First-principles data

[DFT (r2SCAN)] K2Pb2O3 [I213]: E_above_hull = 0.0 meV atom⁻¹, cohesion energy = 3.69 eV atom⁻¹, crystallographic density D_x = 5.95 g cm⁻³, ΔE_f with SOC = -1.364 eV atom⁻¹ [lab value: density = 5.98 g/cm³ (cubic)]
[r2SCAN+rVV10] Ba2MgBiAs [Cmc2_1]: E_above_hull = 23 meV atom⁻¹, cohesion energy = 3.52 eV atom⁻¹, crystallographic density D_x = 5.38 g cm⁻³, ΔE_f with SOC = -1.136 eV atom⁻¹
[r2SCAN+rVV10] Mg2TeSe [R3m]: E_above_hull = 38 meV atom⁻¹, cohesion energy = 3.42 eV atom⁻¹, crystallographic density D_x = 3.58 g cm⁻³, ΔE_f with SOC = -1.207 eV atom⁻¹
[r2SCAN+rVV10] Ho2CdS4 spinel (remark: 4f levels left out): E_above_hull = 4 meV atom⁻¹, crystallographic density D_x = 5.47 g cm⁻³ [lab value: density = 5.28 g/cm³ (spinel, directly measured density)]